Q: What does DFT-HSE06 give for a Hf atom (bonded to 7 O at 2.04 to 2.37 Å; 5.3 Å into the amorphous HfO2 from the SiO2/HfO2 interface nearest the channel's lower face) in a stack of HfO₂ on (001) Si with a nitrided SiO₂ IL (remark: one small model of the interface)?
A: The hafnium partial atomic charge (IAO scheme, ground state) is 1.56 e.

Q: What does DFT-HSE06 give for a Hf atom (bonded to 1 H at 2.03 Å and 6 O at 2.05 to 2.19 Å; bonded to the added H; 3.5 Å into the amorphous HfO2 from the interface) at interstitial H (charge -1; 5.2 Å into the amorphous HfO2 from the interface) in a stack of amorphous HfO2 on amorphous SiO2 (remark: one small model of the interface; includes a wider rearrangement of the stack)?
A: The hafnium partial atomic charge (IAO scheme, ground state) is 1.47 e.